Computed values

At the RPBE level, a Si monomer on bare RuO$_{2}$(110) (remark: not checked against measurements; the slab's magnetism may be an artefact) shows an adsorption energy referenced to the isolated gas-phase atom (negative if bound) of -5.088 eV.
At the rev-vdW-DF2 level, a Ta monomer on bare GaN(10$\bar{1}$0) (remark: the same calculation in r2SCAN+rVV10 missed its lab check on metal adatoms; the adatom is metastable, as it's lower once it enters or rearranges the surface) shows an adsorption energy referenced to the isolated gas-phase atom (negative if bound) of -6.280 eV.
At the DFT (PBEsol) level, a single Al adatom on Ta(110) under 3% of biaxial tension (remark: the same calculation in r2SCAN+rVV10 missed its lab check on metal adatoms) shows an adsorption energy referenced to the isolated gas-phase atom (negative if bound) of -4.005 eV.
At the RPBE level, a single gold atom on the (111) face of rhodium (remark: the same calculation in r2SCAN+rVV10 missed its lab check on metal adatoms) shows an adsorption energy referenced to the isolated gas-phase atom (negative if bound) of -2.445 eV.
At the RPBE level, a single Os adatom on Cu(100) (remark: the same calculation in r2SCAN+rVV10 missed its lab check on metal adatoms) shows an adsorption energy referenced to the isolated gas-phase atom (negative if bound) of -3.728 eV.
At the RPBE level, an isolated Pt adatom on W(110) under 1.5% biaxial tensile strain (remark: the same calculation in r2SCAN+rVV10 missed its lab check on metal adatoms) shows an adsorption energy referenced to the isolated gas-phase atom (negative if bound) of -5.972 eV.
At the r2SCAN+rVV10 level, a single Ta adatom on clean Ge(100)-p(2×2) with buckled dimers (remark: this method missed its lab check on metal adatoms; it lies within the top layers, so is no ordinary adatom; may depend on the cell and k-mesh) shows an adsorption energy referenced to the isolated gas-phase atom (negative if bound) of -6.646 eV.
According to r2SCAN+rVV10, an isolated Ag adatom on Ti(0001) under 3% biaxial compressive strain (remark: this method missed its lab check on metal adatoms; the clean slab's structure differs between functionals) has an adsorption energy referenced to the isolated gas-phase atom (negative if bound) of -3.074 eV.